Calculations on C1 Nb1 (P6_3/mmc, no. 194) with DFT-r2SCAN yield a ħω_p (intraband, unscreened) of 3.91 eV, a minimum unscreened plasma energy over polarizations of 3.66 eV, a lowest-energy plasmon of 23.88 eV, a plasmonic figure of merit −ε′/ε″ at 633 nm of 0.15, an absorptance averaged over the solar spectrum in the opaque limit of 41 % and a T_vis of a 10 nm film of 31 %.
With DFT-r2SCAN, we obtain for Ge2 Rh3 Sr1 (P6/mmm, no. 191) a ħω_p (intraband, unscreened) of 4.94 eV, a minimum unscreened plasma energy over polarizations of 2.85 eV, a lowest-energy plasmon of 4.27 eV, a width of the transparent region above the plasmon frequency of 0.00 eV, a plasmonic figure of merit −ε′/ε″ at 633 nm of 0.16 and an absorptance averaged over the solar spectrum in the opaque limit of 40 %.
With DFT-r2SCAN, we obtain for Sc3AsP2 (Pnma) a ħω_p (intraband, unscreened) of 2.57 eV, a minimum unscreened plasma energy over polarizations of 2.52 eV, a lowest-energy plasmon of 0.64 eV, a width of the transparent region above the plasmon frequency of 0.00 eV, an absorptance averaged over the solar spectrum in the opaque limit of 58 % and a T_vis of a 10 nm film of 32 %.
Calculations on Cu1 Nb1 Ni1 Zn1 (F-43m, no. 216) with DFT-r2SCAN yield a ħω_p (intraband, unscreened) of 2.82 eV, a lowest-energy plasmon of 15.44 eV, an interband absorption edge of 0.32 eV, an absorptance averaged over the solar spectrum in the opaque limit of 44 %, a T_vis of a 10 nm film of 21 % and an average imaginary part of the interband relative permittivity (800–2500 nm) of 41.